Computed values

DFT-r2SCAN run on c-trizirconium tetranitride in I4̄3d, No. 220, K_Zr, sublattice concentration 1/12 finished: substitution energy = 7.44 eV
r2SCAN+rVV10 run on Mg5Sc6Al in Cmmm finished: density of states within about 0.4 eV of the Fermi level = 0.884 states/eV per atom
BEEF-vdW run on CoPt₂Ni₂Si₄ in P3m1, No. 156, (112̄0) surface, 3.9 Å thick layer finished: work function = 4.96 eV
vdW-DF-C09 run on Sr₂Ca₂S₃O in Imm2, No. 44 finished: volume = 22.6 Å³/atom